{"compound": "Al5Ga2As2Sb5", "space_group": "R3m", "system": "neutral gallium on the antimony site (Ga_Sb) (site 5 of 5), supercell of 42 atoms", "method": "r2SCAN", "average outward displacement of the defect's nearest neighbors [angstrom]": -0.150, "largest displacement of a host atom [angstrom]": 0.183}
{"compound": "AsPSe3", "space_group": "C2/m", "method": "PET-OMat-S+D3(BJ) (machine-learned potential)", "remark": "doubtful: the cell and its end members may not have kept one structure", "mixing enthalpy with respect to C2/m P2Se3 and C2/m As2Se3 [meV/atom]": 8.521}
{"compound": "NbRbFr2Te4", "space_group": "I-42m", "system": "(100) face, thickness t = 9.2 Å", "method": "HSE06", "remark": "doubtful: the cells may differ in a second way, such as a distortion that only some of them made, so their differences needn't come from the stated change", "average nearest-neighbour interatomic distance [angstrom]": 3.059, "distance between the top and bottom atomic planes of the slab [angstrom]": 7.985}
{"compound": "Cr3Si-type Mo3Si", "system": "palladium-for-silicon substitution (Pd_Si), 1-in-8 replacement", "method": "BLYP", "density of states within about 0.4 eV of the Fermi energy [states/eV per atom]": 0.502}
{"compound": "delafossite PdCoO2", "space_group": "R-3m", "system": "Zr substituting for Pd, 1 in 7", "method": "r2SCAN", "ΔE_sub [eV]": -3.7}
{"compound": "InIr2Mg", "space_group": "Fm-3m", "system": "(110) face, thickness t = 11.1 Å", "method": "HISS", "work function φ [eV]": 4.6}
{"compound": "VTiC2", "system": "(11-20) surface slab, roughly 7 angstroms thick, using the ordered phase's crystallographic axes", "method": "r2SCAN", "density of states within about 0.2 eV of the Fermi energy [states/eV per atom]": 0.381, "degree of spin polarisation around EF [%]": 53.18, "largest local magnetic moment (spin contribution) [Bohr magnetons]": 0.982}
{"compound": "GaIn2As3", "space_group": "Pm", "system": "tin-for-arsenic substitution (Sn_As) (site 3 of 6), 1-in-12 replacement", "method": "MACE-MPA-0 (machine-learned potential)", "ΔE_sub [eV]": 1.0}